harmonic transition-state theory on RPBE//rev-vdW-DF2 predicts that Rh(hfac)(CO)2(ads) → Rh(CF3C(O)CC(CF3)O)(CO)2(ads) + H(ads) on Rh(111) bearing 15.9 Zn atoms per square nanometre (1.57 nm² cell, hfac: hexafluoroacetylacetonate) (remark: the barrier may be too high, as the path starts above the reactants' lowest state; may be too fast, as any rise to the separated fragments isn't counted; the reactant is unbound in this method, so this means little) has a lg(k_fwd/s⁻¹) at 200 °C of -13.3, a lg(k_fwd/s⁻¹) at 300 °C of -8.5 and a lg(k_fwd/s⁻¹) at 400 °C of -5.0.
harmonic transition-state theory on optB88-vdW//rev-vdW-DF2 predicts that the reaction CHCHCHCCH* → CHCHCH* + CHC* on Al-terminated NiAl(100) (remark: the same calculation in rev-vdW-DF2 missed its lab check on barriers) has a lg(k_fwd/s⁻¹) at 200 °C of -2.1, a lg(k_fwd/s⁻¹) at 300 °C of 0.5, a lg(k_fwd/s⁻¹) at 400 °C of 2.4 and a log10 of the reverse rate coefficient in s⁻¹ per surface site at 300 °C, for unit coverages of the reacting species of -1.5.
harmonic transition-state theory on r2SCAN+rVV10//rev-vdW-DF2 gives the reaction cyclo[C(CH3)(NCH3)N(CH3)Si]* → SiC(CH3)(NCH3)2* on Ni/Si-terminated NiSi(010) (axes b < a < c) (remark: the same calculation in rev-vdW-DF2 missed its lab check on barriers; a bond is so stretched that an adsorbate may be little more than its pieces; the barrier may be far too high, as the path may not begin at the reactant's lowest pose) a lg(k_fwd/s⁻¹) at 200 °C of 6.2, a lg(k_fwd/s⁻¹) at 300 °C of 7.4 and a lg(k_fwd/s⁻¹) at 400 °C of 8.2.
harmonic transition-state theory on RPBE//rev-vdW-DF2 predicts that the reaction Hf(NH2)CpCl2* + H* → Hf(NH2)CpCl* + HCl* on Hf/N-terminated HfN(100) (remark: freeing the products takes more than this barrier; only an estimate, as no saddle converged; a reactant or product has no intact minimum) has a log10(k_f/s⁻¹) at 200 °C, per site at unit coverages of -10.5, a log10(k_f/s⁻¹) at 300 °C, per site at unit coverages of -6.3 and a log10(k_f/s⁻¹) at 400 °C, per site at unit coverages of -3.3.
harmonic transition-state theory on optB88-vdW//rev-vdW-DF2 predicts that SiH2N(CH3)2* → N(CH3)2* + SiH2* on Co/Si-terminated CoSi2(110) (remark: the same calculation in rev-vdW-DF2 missed its lab check on barriers; the saddle has no imaginary mode on a rigid slab; the barrier may be too low, as DFT didn't follow the whole path) has a lg(k_fwd/s⁻¹) at 200 °C of 6.7, a lg(k_fwd/s⁻¹) at 300 °C of 7.9, a lg(k_fwd/s⁻¹) at 400 °C of 8.8 and a log10 of the reverse rate coefficient in s⁻¹ per surface site at 300 °C, for unit coverages of the reacting species of 6.4.
harmonic transition-state theory on r2SCAN+rVV10//rev-vdW-DF2 predicts that the dissociation of adsorbed CH3NH2 into adsorbed CH3 and NH2 on the Si-terminated Mo5Si3(110) surface (remark: the same calculation in rev-vdW-DF2 missed its lab check on barriers; only an estimate, as no saddle converged) has a lg(k_fwd/s⁻¹) at 200 °C of -2.6, a lg(k_fwd/s⁻¹) at 300 °C of 0.2, a lg(k_fwd/s⁻¹) at 400 °C of 2.2, a log10 of the reverse rate coefficient in s⁻¹ per surface site at 300 °C, for unit coverages of the reacting species of -10.3 and a reactive sticking coefficient at 300 °C (log10) of -6.9.
harmonic transition-state theory on rev-vdW-DF2 gives the ligand-dissociation step Ir(cyclo[C(CHCH3)CHCHCHCH])(CO)2* ⟶ Ir(CO)2* + cyclo[C(CHCH3)CHCHCHCH]* at the Ir(111) surface (remark: this method missed its lab check on barriers; an adsorbate's ring lies on the surface, and has nearly left its metal) a lg(k_fwd/s⁻¹) at 200 °C of 6.6, a lg(k_fwd/s⁻¹) at 300 °C of 7.7 and a lg(k_fwd/s⁻¹) at 400 °C of 8.5.
harmonic transition-state theory on optB88-vdW//rev-vdW-DF2 gives the reaction Mo(PhEt)2* → Mo(cyclo[C(CHCH3)CHCHCHCHCH])(PhEt)* + H* on Mo(110) precovered with 0.6 PhEt per nm² (1.75 nm² cell, PhEt: ethylbenzene) (remark: the same calculation in rev-vdW-DF2 missed its lab check on clean surfaces' barriers; may be too fast, as any rise to the separated fragments isn't counted) a lg(k_fwd/s⁻¹) at 200 °C of 9.9, a lg(k_fwd/s⁻¹) at 300 °C of 10.5 and a lg(k_fwd/s⁻¹) at 400 °C of 11.0.
harmonic transition-state theory on r2SCAN+rVV10//rev-vdW-DF2 predicts that the reaction Ru(C2H5)Cp(CO)2* + H* → RuCp(CO)2* + C2H6* on Ru(10-11) (remark: the same calculation in rev-vdW-DF2 missed its lab check on barriers; the barrier may be far too high, as the path may not begin at the reactant's lowest pose) has a log10(k_f/s⁻¹) at 200 °C, per site at unit coverages of -7.0, a log10(k_f/s⁻¹) at 300 °C, per site at unit coverages of -3.4, a log10(k_f/s⁻¹) at 400 °C, per site at unit coverages of -0.8 and a log10 of the reverse rate coefficient in s⁻¹ per surface site at 300 °C, for unit coverages of the reacting species of -11.1.
harmonic transition-state theory on r2SCAN+rVV10//rev-vdW-DF2 gives adsorbed CH3I → adsorbed CH3 + adsorbed I on θ-CuAl2(101) with Al/Cu termination (remark: the same calculation in rev-vdW-DF2 missed its lab check on barriers) a lg(k_fwd/s⁻¹) at 200 °C of 6.5, a lg(k_fwd/s⁻¹) at 300 °C of 7.5, a lg(k_fwd/s⁻¹) at 400 °C of 8.2, a log10 of the reverse rate coefficient in s⁻¹ per surface site at 300 °C, for unit coverages of the reacting species of -10.3 and a reactive sticking coefficient at 300 °C (log10) of -3.8.
harmonic transition-state theory on RPBE//rev-vdW-DF2 gives the reaction Al(C2H5)2(EtCp)* → Al(C2H5)2* + (EtCp)* on Al/Ru-terminated RuAl(110) (remark: an adsorbate's ring lies on the surface, and has nearly left its metal) a lg(k_fwd/s⁻¹) at 200 °C of 13.0, a lg(k_fwd/s⁻¹) at 300 °C of 13.1 and a lg(k_fwd/s⁻¹) at 400 °C of 13.1.
harmonic transition-state theory on optB88-vdW//rev-vdW-DF2 gives the reaction cyclo[C(CHC)CHCHCHCH]* → cyclo[C(CHC)CCHCHCH]* + H* on Al-terminated Ni2Al3(10-11) (remark: the same calculation in rev-vdW-DF2 missed its lab check on barriers) a lg(k_fwd/s⁻¹) at 200 °C of 0.3, a lg(k_fwd/s⁻¹) at 300 °C of 2.6, a lg(k_fwd/s⁻¹) at 400 °C of 4.3 and a log10 of the reverse rate coefficient in s⁻¹ per surface site at 300 °C, for unit coverages of the reacting species of 2.9.
harmonic transition-state theory on RPBE//rev-vdW-DF2 predicts that the reaction CoCp(CO)2* → CoCp(CO)* + CO* on Co/Si-terminated CoSi(100) precovered with 15.4 H per nm² (1.56 nm² cell) (remark: the barrier may be too high, as the path starts above the reactants' lowest state; may be too fast, as any rise to the separated fragments isn't counted; the reactant is unbound in this method, so this means little) has a lg(k_fwd/s⁻¹) at 200 °C of 2.9, a lg(k_fwd/s⁻¹) at 300 °C of 4.6 and a lg(k_fwd/s⁻¹) at 400 °C of 5.8.
harmonic transition-state theory on r2SCAN+rVV10//rev-vdW-DF2 gives the reaction Mo(N(CH3)2)4* → Mo(N(CH3)2)3* + N(CH3)2* on Mo/Si-terminated tetragonal MoSi2(110) (remark: the same calculation in rev-vdW-DF2 missed its lab check on barriers) a lg(k_fwd/s⁻¹) at 200 °C of 2.8, a lg(k_fwd/s⁻¹) at 300 °C of 5.0, a lg(k_fwd/s⁻¹) at 400 °C of 6.6, a log10 of the reverse rate coefficient in s⁻¹ per surface site at 300 °C, for unit coverages of the reacting species of -1.9 and a reactive sticking coefficient at 300 °C (log10) of 0.0.
harmonic transition-state theory on rev-vdW-DF2 gives the elementary step ZrBr4(ads) + AlH3(ads) → AlH3Br(ads) + ZrBr3(ads) on Al-terminated D0_23 ZrAl3(110) (remark: this method missed its lab check on barriers; the barrier may be too low, as DFT didn't follow the whole path; a much lower path may exist) a log10(k_f/s⁻¹) at 200 °C, per site at unit coverages of -2.8, a log10(k_f/s⁻¹) at 300 °C, per site at unit coverages of -0.1, a log10(k_f/s⁻¹) at 400 °C, per site at unit coverages of 1.8 and a log10 of the reverse rate coefficient in s⁻¹ per surface site at 300 °C, for unit coverages of the reacting species of 5.3.
harmonic transition-state theory on rev-vdW-DF2 predicts that the reaction SiH2F2* → SiHF2* + H* on Si/Ti-terminated Ti5Si3(0001) (remark: this method missed its lab check on barriers; the program warned about an electronic state) has a lg(k_fwd/s⁻¹) at 200 °C of 5.6, a lg(k_fwd/s⁻¹) at 300 °C of 7.0, a lg(k_fwd/s⁻¹) at 400 °C of 8.0, a log10 of the reverse rate coefficient in s⁻¹ per surface site at 300 °C, for unit coverages of the reacting species of -1.1 and a reactive sticking coefficient at 300 °C (log10) of 0.0.
harmonic transition-state theory on rev-vdW-DF2 gives the cleavage of CHCHCHCHC* into CHCCHCHC* and H* on Al/Cu-terminated η2-CuAl(001) (setting with b shortest and a longest) (remark: this method missed its lab check on barriers) a lg(k_fwd/s⁻¹) at 200 °C of 0.6, a lg(k_fwd/s⁻¹) at 300 °C of 2.8, a lg(k_fwd/s⁻¹) at 400 °C of 4.4 and a log10 of the reverse rate coefficient in s⁻¹ per surface site at 300 °C, for unit coverages of the reacting species of 4.8.
harmonic transition-state theory on r2SCAN+rVV10//rev-vdW-DF2 predicts that SiBrCl3* dissociation to SiBrCl2* + Cl* over Si-terminated HfSi(210) (lattice constants b < c < a) (remark: the same calculation in rev-vdW-DF2 missed its lab check on barriers) has a lg(k_fwd/s⁻¹) at 200 °C of 7.8, a lg(k_fwd/s⁻¹) at 300 °C of 8.6, a lg(k_fwd/s⁻¹) at 400 °C of 9.1, a log10 of the reverse rate coefficient in s⁻¹ per surface site at 300 °C, for unit coverages of the reacting species of -11.1 and a reactive sticking coefficient at 300 °C (log10) of -1.6.
harmonic transition-state theory on optB88-vdW//rev-vdW-DF2 gives Pt(CH3)2(CO)2* + O* → Pt(CH3)2(CO)* + CO2* on Pt(111) (remark: the same calculation in rev-vdW-DF2 missed its lab check on barriers) a log10(k_f/s⁻¹) at 200 °C, per site at unit coverages of 1.9, a log10(k_f/s⁻¹) at 300 °C, per site at unit coverages of 3.8, a log10(k_f/s⁻¹) at 400 °C, per site at unit coverages of 5.2 and a log10 of the reverse rate coefficient in s⁻¹ per surface site at 300 °C, for unit coverages of the reacting species of -2.5.
harmonic transition-state theory on r2SCAN+rVV10//rev-vdW-DF2 gives the reaction CH3F* → CH3* + F* on Si/Ti-terminated C54-TiSi2(131) (axes a < b < c) (remark: the same calculation in rev-vdW-DF2 missed its lab check on barriers; a structure isn't fully relaxed) a lg(k_fwd/s⁻¹) at 200 °C of 9.2, a lg(k_fwd/s⁻¹) at 300 °C of 10.1, a lg(k_fwd/s⁻¹) at 400 °C of 10.7, a log10 of the reverse rate coefficient in s⁻¹ per surface site at 300 °C, for unit coverages of the reacting species of -9.5 and a reactive sticking coefficient at 300 °C (log10) of 0.0.